Simulation summary

[PET-OMat-S (machine-learned potential)] MgZrAg [P4/nmm]: ΔEf = -0.15 eV per atom
[AM05] Hf3Si3N8 [R3] (remark: doubtful: it includes the strain energy of another functional's geometry): ΔEf = -1.16 eV per atom
[TPSS] Sn2Cd3S3Se2 [R3m] (remark: doubtful: it includes the strain energy of another functional's geometry): ΔEf = -0.43 eV per atom
[PBEsol] Co3Pt3NiSn [Amm2]: ΔEf = -0.09 eV per atom
[SevenNet-l3i5 (machine-learned potential)] MgInH5 [Immm]: ΔEf = 0.21 eV per atom
[PET-OMat-S (machine-learned potential)] TaIr [Pm-3m]: ΔEf = -0.28 eV per atom
[PBEsol] ordered Mg0.5Cd0.5Te0.5Se0.5 [P4/mmm]: ΔEf = -0.64 eV per atom
[PBEsol+D3] AuBiS2 [R-3m] (remark: doubtful: it includes the strain energy of another functional's geometry): ΔEf = -0.21 eV per atom
[PBEsol] Ta2AgCo3Ni2 [Cmmm]: ΔEf = -0.15 eV per atom
[HSE06] Pt2SnSi2 [P63/mmc]: ΔEf = -0.66 eV per atom
[PET-OMat-S+D3(BJ) (machine-learned potential)] Sn2PtS6 [C2/m]: ΔEf = -0.54 eV per atom
[PET-OMAD-S (machine-learned potential)] Ca3Y [Cmmm]: ΔEf = 0.08 eV per atom
[WC] Sc7Ni2Te2 [Imm2] (remark: doubtful: it includes the strain energy of another functional's geometry): ΔEf = -0.67 eV per atom
[SevenNet-0 (machine-learned potential)] Sc6IrCo5 [Cmmm]: ΔEf = -0.52 eV per atom
[r2SCAN] CdSc2Ni [P4/mmm]: ΔEf = -0.41 eV per atom
[mBEEF] CuS2C2O6H6 [P-1] (remark: doubtful: it includes the strain energy of another functional's geometry): ΔEf = -0.82 eV per atom